Simulation summary

[DFT (r2SCAN)] monoclinic strontium cobalt ruthenium oxide (SrCoRuO5) in P21/c: atomic volume = 12.2 A^3/atom
[DFT (r2SCAN)] tetragonal hafnium telluride (Hf5Te4) in I4/m, (110)-oriented surface: specific surface energy = 0.53 J m⁻²